Formula; Case; Theory; Remark; Bond length Cl-Ta [Å]; Bond length Cl-W (to the surface) [Å]; Height above the adsorbate-free surface's top heavy atom [Å]
clean W(110) surface; "Cl atom (in Cl4Ta; bonded to Ta, and to W of the surface; one of 3 alike) of reacted TaCl5 (split into Cl4Ta (on W) and Cl (on W)), coverage 0.88 per nm²"; r²SCAN+rVV10; other products may be lower; 2.46; 2.51; 2.6